Simulation summary

r2SCAN run on Ga4AlN5 (R3m) finished: average electron effective mass = 0.20 m0
SOGGA run on tetragonal ordered Mg0.5Zn0.5BeS2 (#111) finished: cell volume per atom = 17.2 A^3/atom
MS0 run on SrCuGe (I41md) finished: cell volume per atom = 22.8 A^3/atom
PBEsol+D3(BJ) run on cubic ordered Na1.75Li0.25O (#215) (remark: doubtful: the cell and its end members may not have kept one structure) finished: alloy formation enthalpy from the Fm-3m parent compounds Li2O and Na2O = 40.97 meV/atom
DD-RSH-CAM run on rhombohedral AuSiAs (#160), +3% uniaxial strain along [11-20] finished: calculated band gap = 1.11 eV
r2SCAN run on tetragonal CuAuIn2S4 (#82) finished: cell volume per atom = 22.6 A^3/atom
r2SCAN run on tetragonal BeCdO2 (#122), at 6 GPa finished: static k value = 11.1
PET-OMat-S (machine-learned potential) run on orthorhombic Ga2NSb (#26), -2.4% uniaxial strain along [100] finished: E(ε) − E(0) = 1.666 meV/atom, uniaxial stress (tension positive) = -1.151 GPa
HSE12s run on hexagonal AgCuAl2 (#186) finished: calculated band gap = 0.00 eV
r2SCAN run on tetragonal ordered Sn0.8Ge0.2Te (#79) finished: calculated band gap = 0.61 eV
evGW0@PBEsol run on tetragonal Sr4SnTe5 (#139), +1.5% uniaxial strain along [001], other dimensions held finished: calculated minimum vertical band gap = 1.277 eV
LDA run on monoclinic Ge4S7O (#8) (remark: doubtful: it includes the strain energy of another functional's geometry) finished: ΔH_f = -0.48 eV per atom
PBEsol run on MgI2 (I-42d) finished: calculated band gap = 3.53 eV
HSE03+SOC run on Mg2Ta2O7 (C2/m) finished: calculated band gap = 5.38 eV
HSE06 run on orthorhombic Mg2CdNi3Zn2 (#71), on the lattice of Mg2CdPd3Zn2 (remark: without LO-TO splitting) finished: highest Γ-point phonon frequency = 249 cm-1
r2SCAN run on trigonal LaAu2AgAl2 (#164), on the lattice of SrAu2AgAl2 finished: bulk resistivity at room temperature = 22.0 uOhm cm